Simulation summary

1. (100) tetragonal FrTl₂Cl₃ surface in I4/mmm, 9.4 Å film: HSE06 calculated bandgap 4.34 eV
2. monoclinic CoPdAs₆ in C2/m: PBEsol unit cell dimension a 11.78 Å, length of lattice vector b 8.360 Å, c-axis length 8.397 Å, calculated density 6.926 g/cm³, average nearest-neighbor distance 2.359 Å, β (conventional cell) 134.5 °
3. tetragonal TiNi₁₂Sb₃ in P4/mmm: PBEsol+DMFT highest long-lived on-site d-electron moment in the paramagnetic (PM) phase 0.089 μ_B, largest equal-time local magnetic moment of any d shell 1.595 μ_B
4. SrAg2S2 in I41/amd, neutral Sr vacancy, 30-atom cell: r2SCAN average outward displacement of the defect's nearest neighbors 0.243 Å, maximum host-atom displacement 0.520 Å
5. monoclinic LiCrP₂O₇ in P2₁: r²SCAN+rVV10 largest on-site spin moment 2.555 μ_B
6. monoclinic Ba₂AgIn₂ in C2/m: r2SCAN (remark: doubtful: it includes the strain energy of another functional's geometry) E_form -0.46 eV/atom
7. (110) orthorhombic ordered In₀.₅Ga₀.₅Sb surface in Pmc2₁, 11.6 Å film: LDA calculated bandgap 0.50 eV; vs lab value: bulk In0.5Ga0.5Sb (alloy, F-43m): band gap 0.34 eV
8. Hf4VC5, (001) film, about 11 Å thick ({100} on the underlying cubic axes), with Si for the outermost C: PBEsol+DMFT calculated bandgap 0.00 eV
9. Bi2AsSe in R-3m: MACE-MPA-0 (machine-learned potential) (remark: doubtful: it relaxed to a cell whose proportions differ from the given one's by over 8%) average volume per atom 28.2 A^3/atom
10. NbIr3 in Pm-3m, Zn substituting for Ir, 1 in 24: MACE-MPA-0 (machine-learned potential) substitutional energy 1.11 eV
11. monoclinic GaAl₂AsSb₂ in Cm: N12 (remark: doubtful) static εr 14.0
12. (100) tetragonal FrNa₂AsS₄ surface in I4̄2m, 14.4 Å film: SCAN+rVV10 ionization potential 5.76 eV
13. monoclinic Sc₆GeTe₃S₂ in C2: r2SCAN bulk modulus B0 74 GPa
14. corundum V₂O₃, Co atom occupying a vanadium lattice site, 1 in 16: HSE12 total spin magnetic moment of the cell 32 μ_B, largest on-site spin moment 2.653 μ_B
15. Na4SeS3 in P3m1: SevenNet-0 (machine-learned potential) G_VRH 10.08 GPa, Hill-averaged Young's modulus 26.14 GPa, max. Γ phonon freq. (computed cell) 461.4 1/cm, ΔH_mix relative to NaSe (P63/mmc) and NaS (P63/mmc) 0.959 meV atom⁻¹, Poisson's ratio (Hill) 0.297, speed of sound (longitudinal, polycrystalline) 3.850 km s⁻¹
16. (010) orthorhombic CsAu₂P surface in Cmcm, 14.4 Å film: HSE06 surface energy γ 0.15 J m-2